Computed values

RbZnBrCl2 (space group Pnma) by r2SCAN => electronic permittivity by r2SCAN 2.81
Rb3Ca2VMo2O12 (space group C2) by r2SCAN => electronic permittivity by r2SCAN 2.97
Hf2(CN2)N2 (space group P-3m1) by r2SCAN => electronic permittivity by r2SCAN 5.95
YAlF6 (space group Fm-3m) by r2SCAN => electronic permittivity by r2SCAN 1.89
InSi2P (space group Pmn2_1) by r2SCAN => electronic permittivity by r2SCAN 11.05
Bi(IO3)(SO4) (bismuth iodate sulfate) (space group P2_1/c) by r2SCAN => electronic permittivity by r2SCAN 4.18
ScGaO3 (space group C2/m) by r2SCAN => electronic permittivity by r2SCAN 3.85
HgV2O6 (mercury(II) metavanadate) (space group Pbcn) by r2SCAN => electronic permittivity by r2SCAN 6.82
ZrNbO3N (space group P-1) by r2SCAN => electronic permittivity by r2SCAN 6.80
CaSiN2 (calcium silicon nitride) (space group I-42d) by r2SCAN => electronic permittivity by r2SCAN 4.64
KBaBi (space group P6_3/mmc) by r2SCAN => electronic permittivity by r2SCAN 8.70
Zn3In2As2Se2S (space group Imm2) by r2SCAN => electronic permittivity by r2SCAN 8.23
CoAl(BO3)2 (space group R32) by r2SCAN => electronic permittivity by r2SCAN 4.50
SrCN2 (strontium carbodiimide) (space group Pnnm) by r2SCAN => electronic permittivity by r2SCAN 3.04